Calculated properties

Formula, System, Method, Remark, net areal density of W atoms added per cycle at 400 °C [atoms/nm²]
"thermal ALD of W on W(110) from WO2Cl2, then CO", "doses: 10 Pa for 2 s then 100 Pa for 10 s, with 5 s purges", a mean-field microkinetic model on rev-vdW-DF2 (worse than guessing on published processes), "this model missed its lab check; saturation is unsure, as dense layers rebuild the surface; by-products leave only because the model's crowding weakens their binding; self-limited growth, with solid C favoured", 0.93